DFT results

Task: estimate the rVV10 result for ordered ScIn₀.₅Ga₀.₅Se₃ in R3, #146 (+2% equibiaxial strain in (0001), other strain components zero) (remark: doubtful: the gap is so narrow that the bands may be inverted).
Answer: hole mass (harmonic mean over directions) 0.655 m_e

Q: What does LDA (VWN) give for L12 AuCu3 in Pm-3m?
A: The density of states within about 0.2 eV of the Fermi level is 0.270 states/eV per atom and the mean Fermi velocity is 8.551 10⁵ m/s.

Task: estimate the PET-OMat-S (machine-learned potential) result for NiRu₂Ir in P-6m2, #187.
Answer: lowest optical phonon at the zone centre (negative if imaginary) 122.2 cm⁻¹

Q: What does SevenNet-0 (machine-learned potential) give for ordered Sn₀.₁₂₅Ge₀.₁₂₅Si₀.₇₅ in R3m, #160 (ε_biax = +1.2% in the (0001) plane) (remark: without LO-TO splitting)?
A: The top optical phonon is 402 cm⁻¹.